DFT results

Within optB88-vdW//rev-vdW-DF2, decomposition of adsorbed CCHCHC(CH)CHC to adsorbed CCHCHCCHC and adsorbed CH on the Ru(0001) surface (remark: not checked against measurements) is found to have a ΔE_rxn (species adsorbed separately) of -0.47 eV.

Within scalar-relativistic MP2, an isolated pair of neutral Sc and Mn atoms (lowest electronic state found, relative to the separate atoms) (remark: not checked against measurements) is found to have an energy relative to the separated atoms at R = 0.25 Å of 6149.6 eV, an energy relative to the separated atoms at R = 0.3 Å of 3960.5 eV, an energy relative to the separated atoms at R = 0.35 Å of 2648.6 eV, an energy relative to the separated atoms at R = 0.4 Å of 1846.1 eV, an energy relative to the separated atoms at R = 0.45 Å of 1338.5 eV and an energy relative to the separated atoms at R = 0.5 Å of 998.6 eV.

Within LAK + defect scattering theory, C substituting for Al in an off-center position in YAl3 (space group No. 194) (remark: not checked against measurements; another form has nearly the same energy) is found to have an average residual resistivity per at.% over crystal directions, dilute limit of 34.8 μΩ cm per at.%.

Within r2SCAN (VASP), Ti substituting for Ga at an extrinsic stacking fault (ESF) on (111) in GaAs (gallium arsenide) (space group No. 216) (charge q = +1, vs. the same site in the bulk on the polar fault's lower-energy side) (remark: not checked against measurements; uncertain by about 0.005 eV from the potential step across the fault) is found to have a site energy E_site in cubic (ABC) stacking at a distance of 1.2 Å from the central plane of the fault in the anion-face direction of -0.054 eV, a site energy at 2.0 Å from the fault center toward the cation face (hexagonal stacking) of -0.064 eV, a relative energy of the site in a hexagonally stacked layer 4.5 Å from the fault centre towards the anion-terminated face of -0.071 eV, an E_seg (cubic stacking, 5.3 Å from the fault midplane toward the cation face) of -0.046 eV and an E_seg (cubic stacking, 8.6 Å from the fault midplane toward the cation face) of 0.001 eV.

Within HSE, migration of the nickel interstitial in ferroelectric orthorhombic hafnia (path: the lowest for long-range travel along one line, charge 0) (remark: not checked against measurements) is found to have a lowest eigenvalue of the saddle-point elastic dipole tensor relative to the orientation-averaged ground state (positive for lattice expansion) of -0.3 eV, a middle principal value of the elastic dipole difference between the transition state and the orientational average of the ground state, positive for expansion of 3.9 eV and a ΔP_max, largest principal elastic dipole of the transition state after subtracting the orientation-averaged ground-state dipole (positive for dilatation of the crystal) of 16.4 eV.

an O vacancy near the interface of SiO2 on relaxed Si0.25Ge0.75(001) (0.1 Å into the Si0.25Ge0.75 from interface 1, total charge 0, reaction: Si-Si + H2 → Si-H + H-Si) was studied in r2SCAN+rVV10 (remark: one path at one site in one model; not checked against measurements), where its ETS − EFS equals 1.66 eV.

the gas-phase dissociative ionization e⁻ + WCl5(NHMe) → WCl5⁺ + NHMe + 2 e⁻ was studied in ωB97M-V//ωB97X-D3(BJ) (remark: not checked against measurements), where its thermodynamic threshold energy at 0 K equals 10.85 eV.

CH2N adsorbed on N/Ti-terminated TiN(100) was studied in r2SCAN+rVV10//rev-vdW-DF2 (remark: the same calculation in rev-vdW-DF2 missed its lab check), where its formation energy relative to CH4(g), NH3(g) and H2(g) equals 1.96 eV.